According to r²SCAN shifted to the HSE06 gap + spin-orbit coupling, Rb3IrH6 in Fm-3m has a threshold energy for direct absorption of 10 per micrometer of 5.63 eV, a linear absorption coefficient (direct transitions, 589 nm) of 0.00 per μm and an ideal solar cell efficiency η (thickness L = 0.5 μm, direct absorption) of 0.0 %. At the r²SCAN+U shifted to the HSE06 gap level, Tl2ZnMnF6 in Fm-3m shows a threshold energy for direct absorption of 10 per micrometer of 5.71 eV, a linear absorption coefficient (direct transitions, 589 nm) of 0.00 per μm and an ideal solar cell efficiency η (thickness L = 0.5 μm, direct absorption) of 0.0 %.